Computed values

| compound | space group | case | functional | remark | result |
|---|---|---|---|---|---|
| C49 zirconium disilicide | - | (1 0 0) surface, 9.2 Å thick | optB86b-vdW | doubtful: it includes the strain energy of another functional's geometry | surface energy 2.19 J m-2 |
| VPtGa | I4mm, no. 107 | (1 1 0) surface, 7.8 Å thick | DFT-PBEsol | - | density of states N(E) averaged over approximately EF ± 0.2 eV 0.871 states/eV per atom |
| Ti3Nb2W2N7 | P3m1 | Ta substituting for Nb (site 1 of 2), 25% Ta | DFT (r2SCAN) | - | density of states N(E) averaged over approximately EF ± 0.4 eV 0.355 states/eV per atom |
| Y5Ir2O12 | C2/m | - | hybrid DFT (HSE06) | doubtful: the cell isn't fully relaxed | magnetic moment 0.16 μB/atom |
| TiSn₄S₈Se₂ | C2/m, no. 12 | atomically thin sheet, 2-layer slab | r²SCAN+D3(BJ) | - | mean distance to the closest neighbouring atom 2.545 angstrom; thickness t measured between outermost atomic centres 9.240 angstrom; average spacing between neighboring layers 6.032 angstrom |
| Cd₂OSe | I4̄2d, no. 122 | (1 1 0) surface, 7.9 Å thick | vdW-DF3-opt2 | doubtful: it includes the strain energy of another functional's geometry | surface energy 0.59 J m-2 |
| Ta2NbWC4 | P4mm | (110) surface, 4.4 Å film | hybrid DFT (HSE06) | - | computed band gap Eg 0.00 eV |
| La₃Fe₂B₂N₃ | I4/mmm, no. 139 | - | PET-OMat-S (machine-learned potential) | - | minimum optical phonon frequency ω_min at the Γ point (imaginary modes negative) 83.03 cm-1 |